1. Ba2CuO3 in Immm, (001) surface, 19.5 Å film: DFT-PBEsol average distance from each atom to its closest neighbor 2.183 Å, slab thickness d between the centres of the outermost atoms 16.77 Å, shortest interatomic distance d_min 1.890 Å
2. ordered CdSe₀.₈Te₀.₂ in I-4m2, No. 119, (100) slab, 8.9 Å slab: DFT-PBE average distance from each atom to its closest neighbor 2.656 Å, slab thickness d between the centres of the outermost atoms 7.298 Å, shortest interatomic distance d_min 2.627 Å
3. AsGa₃Sb₂ in P3m1, No. 156, (11-20) slab, 8.5 Å slab: DFT-PBEsol average distance from each atom to its closest neighbor 2.546 Å, slab thickness d between the centres of the outermost atoms 7.150 Å, shortest interatomic distance d_min 2.440 Å
4. ClNTi₂ in P-3m1, No. 164, (10-10) slab, 10.5 Å slab: DFT-PBEsol average distance from each atom to its closest neighbor 2.130 Å, slab thickness d between the centres of the outermost atoms 10.59 Å, shortest interatomic distance d_min 2.003 Å
5. niobium (Nb) in Im-3m, No. 229, (111) slab, 7.6 Å slab: DFT-PBEsol average distance from each atom to its closest neighbor 2.669 Å, slab thickness d between the centres of the outermost atoms 5.990 Å, shortest interatomic distance d_min 2.581 Å
6. β-AlPt, (110) slab, 8.7 Å slab: DFT-PBEsol average distance from each atom to its closest neighbor 2.576 Å, slab thickness d between the centres of the outermost atoms 6.563 Å, shortest interatomic distance d_min 2.516 Å
7. BaO₆SrZr₂ in I-42m, No. 121, (100) slab, 5.9 Å slab: DFT-PBE average distance from each atom to its closest neighbor 2.119 Å, slab thickness d between the centres of the outermost atoms 4.776 Å, shortest interatomic distance d_min 1.927 Å
8. aluminum chloride (AlCl₃) in C2/m, No. 12, sheet, 4-layer-thick film: r²SCAN+D3(BJ) average distance from each atom to its closest neighbor 2.322 Å, vertical distance between the top and bottom atoms 20.24 Å, average interlayer distance d 5.862 Å
9. anti-CdCl2-type cesium oxide, (11-20) slab, 14.4 Å slab: DFT (r2SCAN) average distance from each atom to its closest neighbor 2.747 Å, slab thickness d between the centres of the outermost atoms 12.94 Å, shortest interatomic distance d_min 2.604 Å
10. B2 MgSc in Pm-3m, No. 221, (110) slab, 12.6 Å slab: DFT (r2SCAN) average distance from each atom to its closest neighbor 3.079 Å, slab thickness d between the centres of the outermost atoms 10.43 Å, shortest interatomic distance d_min 3.029 Å
11. SnPt3S2Se6, sheet: DFT (r2SCAN) average distance from each atom to its closest neighbor 2.477 Å, vertical distance between the top and bottom atoms 2.874 Å, lattice parameter a 7.382 Å, b-axis length 12.78 Å, mean nearest-neighbour (NN) distance of platinum for a coordination number of 6 2.488 Å, mean nearest-neighbour (NN) distance of tin for a coordination number of 6 2.658 Å
12. B₃P₂Sb in P3m1, No. 156, (11-20) slab, 5.1 Å slab: DFT-PBE average distance from each atom to its closest neighbor 1.974 Å, slab thickness d between the centres of the outermost atoms 4.248 Å, shortest interatomic distance d_min 1.884 Å
13. AlBP₂ in R3m, No. 160, (11-20) slab, 5.3 Å slab: DFT-PBEsol average distance from each atom to its closest neighbor 2.008 Å, slab thickness d between the centres of the outermost atoms 4.279 Å, shortest interatomic distance d_min 1.864 Å
14. BaSn in Cmcm, No. 63, (001) slab, 9.5 Å slab: DFT-PBE average distance from each atom to its closest neighbor 3.306 Å, slab thickness d between the centres of the outermost atoms 7.427 Å, shortest interatomic distance d_min 2.916 Å
15. ordered CdS₀.₅Se₀.₅ in R3m, No. 160, (11-20) slab, 8.6 Å slab: DFT-PBE average distance from each atom to its closest neighbor 2.547 Å, slab thickness d between the centres of the outermost atoms 7.066 Å, shortest interatomic distance d_min 2.499 Å
16. α-sodium disulfide, (10-10) slab, 11.0 Å slab: DFT-PBEsol average distance from each atom to its closest neighbor 2.451 Å, slab thickness d between the centres of the outermost atoms 8.787 Å, shortest interatomic distance d_min 2.126 Å